Formula, Space group, Method, Cell parameter a [Å], Cell length b [Å], c lattice constant [Å]
Y3Fe3Sb4, Fdd2, GGA-PBE, 13.52, 13.67, 9.649